layered hexagonal (held flat) GaN with Lu on 33.3% of the cation sites, clamped to the wurtzite phase's (0001) plane at -2% biaxial strain, one quasi-random Ga32Lu16N48 cell | HSE06 on r²SCAN+rVV10 geometries (remark: not checked against measurements) | highest occupied level with respect to that of the wurtzite film, using the anions for alignment 0.54 eV | anion-aligned CBM shift from the wurtzite film -0.14 eV
planar-constrained hexagonal h-GaN with 16.7% of the cations replaced by Ca and 16.7% by Ti, clamped to the wurtzite phase's (0001) plane at 0% biaxial strain, one quasi-random Ga32Ca8Ti8N48 cell | HSE06 on r²SCAN+rVV10 geometries (remark: not checked against measurements) | highest occupied level with respect to that of the wurtzite film, using the anions for alignment 0.19 eV | anion-aligned CBM shift from the wurtzite film -0.13 eV